DFT results

When B1-phase AlN with Li occupying 2.08% and Hf occupying 4.17% of cation sites (stress-free, one quasi-random Al45Hf2LiN48 cell) is calculated with r²SCAN+rVV10 (remark: this method missed its lab check), the total energy relative to the wurtzite structure is 261.9 meV per formula unit.
When sphalerite-type AlN with Mg and W occupying 25% and 8.33% of the cation sublattice, respectively (stress-free, one quasi-random Al32Mg12W4N48 cell) is calculated with PBEsol (remark: not checked against measurements), the total energy relative to the wurtzite structure is 0.1 meV per formula unit.
When zb-Zn0.67Mg0.33O with 8.33% S on the anion sublattice (stress-free, one quasi-random Zn32Mg16O44S4 cell) is calculated with LDA (remark: not checked against measurements), the total energy relative to the wurtzite structure is 21.8 meV per formula unit.
We ran r2SCAN on lithium and tantalum co-doped AlN, hexagonal BN-like polymorph with planarity enforced, 16.7% and 16.7% of cation sites respectively (stress-free, one quasi-random Al32Li8Ta8N48 cell) (remark: not checked against measurements) and found that its total energy relative to the wurtzite structure is 45.0 meV per formula unit.